Ag2GeS3 (space group No. 9)
functional: HSE06
net magnetic moment μ: 0.00 μB per atom

Au2MnV (space group No. 99)
functional: r2SCAN
net magnetic moment μ: 0.26 μB per atom